Computed values

Compound, Symmetry, Theory, Remark, LaGaO3–LaAlO3 mixing energy (R-3c endmembers as reference) [meV atom⁻¹]
La2AlGaO6, "R-3, No. 148", PBEsol, doubtful: it includes the strain energy of another functional's geometry, 3.777